r²SCAN+rVV10 predicts that the reaction Ti-O + H2 → Ti-H + H-O of one molecule with one Ti-O bond in amorphous phase of SrTiO$_{3}$ (at one 1.98 Å bond picked for a low transition state, with the attacked Ti bonded to 5 O, and the leaving O to 3 Ti and 1 Sr at angles of 96°, 107° and 156° to the bond, in the product) (remark: a learned potential made the glass; other bonds change too; reducing the cations instead may be far more favourable; the attacked bond doesn't fully break) has a Ti–O distance for the scissile bond (attacked to departing atom) of 2.25 Å, a Ti–H distance (attacked atom to the molecule's attacking atom) of 2.02 Å, a distance of the transferred hydrogen from the incoming molecule's attacking hydrogen of 3.12 Å and a r(leaving O···transferred H) of 0.99 Å.